First-principles data

r2SCAN+rVV10 and r2SCAN gives BaAg2HfSe4 (space group I222) (remark: signs depend on the cell's orientation) a piezoelectric constant d14 of 11.7 pC/N, a piezoelectric constant d25 of 46.3 pC/N and a piezoelectric constant d36 of 10.5 pC/N.
r²SCAN predicts that CaYAlO4 (space group I4mm) (remark: signs depend on the cell's orientation) has a piezoelectric constant d15 of 1.9 pC/N, a piezoelectric constant d31 of 2.2 pC/N and a piezoelectric constant d33 of -5.0 pC/N.
r²SCAN predicts that beta-tin(II) tetraborate (remark: signs depend on the cell's orientation) has a piezoelectric constant d15 of 3.4 pC/N, a piezoelectric constant d24 of 15.9 pC/N, a piezoelectric constant d31 of 0.6 pC/N, a piezoelectric constant d32 of 2.8 pC/N and a piezoelectric constant d33 of 1.0 pC/N.
r²SCAN gives Zn4B6O12Te (space group I-43m) (remark: signs depend on the cell's orientation) a piezoelectric constant d14 of -0.4 pC/N.